Simulation summary

Within HSE06+D3, CdHgSTe (space group R3m, no. 160) is found to have an energy of formation of -0.4 eV/atom.
RhSiSr (space group P4/nmm, no. 129) was studied in r²SCAN, where its density equals 4.88 g/cm³, its energy above competing phases equals -28 meV/atom, its cohesive energy equals 4.81 eV/atom and its states at Fermi level equals 0.43 per eV per atom.
Within r²SCAN, CGaTa3 (space group Cmcm, no. 63) is found to have a bulk modulus of 234 GPa.
GeSe4Zn2 (space group I-42m, no. 121) was studied in DD-RSH-CAM with spin-orbit coupling, where its calculated band gap equals 2.9 eV.
Within GGA-PBEsol, the (0 1 1) face of Hf3InN (space group Cmcm, no. 63) is found to have a surface energy of 1.9 J/m2.
Within r²SCAN, Nb2PdSn (space group Immm, no. 71) is found to have a volume of 18 Å³/atom.
Within r²SCAN, a neutral nickel monovacancy (V_Ni) in As2NiRb2 (space group Cmcm, no. 63) (Ni-rich) is found to have a defect formation energy of 0.9 eV.
Within r²SCAN, RhPtBe2 (space group Fm-3m) is found to have a net moment of 0.0 μB/atom.
Within r2SCAN+U, Ba2CrMoO6 (space group I4/mmm) is found to have a volume of 13 Å³/atom.
Within r²SCAN, a dilute Ir solute in B6Nb5 (space group Cmmm, no. 65) is found to have a heat of solution of Ir on Nb's site of 1.02 eV, a heat of solution of Ir on Nb's site at saturation of 1.61 eV and a change of volume by one atom of Ir on Nb's site of -3.0 Å³.
Rb2Al2Sb2O7 (space group P-3m1) was studied in r²SCAN, where its volume equals 18 Å³/atom.
ordered HgTe0.25S0.75 (space group Pmn21, no. 31) was studied in r2SCANh, where its calculated least direct gap equals 0.22 eV, its density equals 7.63 g/cm³ and its energy above competing phases equals 36 meV/atom.